Computed values

Q: What does r2SCAN+rVV10 give for InGa3N4 (space group Cm)?
A: The G-modulus is 91 GPa and the Young modulus is 234 GPa.

Task: estimate the DFT-r2SCAN result for BeGa2SnAs4 (space group I-4, tetragonal).
Answer: G-modulus 47 GPa and Young modulus 115 GPa

Task: estimate the DFT-r2SCAN result for Ga16BiAs15 (space group I-43m, cubic).
Answer: G-modulus 46 GPa and Young modulus 112 GPa

Task: estimate the r2SCAN+rVV10 result for LiAlSiTe4 (space group I-4, tetragonal).
Answer: G-modulus 12 GPa and Young modulus 30 GPa

Task: estimate the DFT-r2SCAN result for Ir13Ga12Si16 (space group Pm-3m, cubic).
Answer: G-modulus 76 GPa and Young modulus 200 GPa

Q: What does r2SCAN+rVV10 give for (NH4)2C4O4 (space group C2/m, monoclinic)?
A: The G-modulus is 10 GPa and the Young modulus is 27 GPa.

Q: What does r2SCAN+rVV10 give for CsBa3O(N3)2F3 (space group C2/m, monoclinic)?
A: The G-modulus is 14 GPa and the Young modulus is 38 GPa.

Task: estimate the DFT-r2SCAN result for Ti4Ir2N3 (space group P-3m1, trigonal).
Answer: G-modulus 146 GPa and Young modulus 373 GPa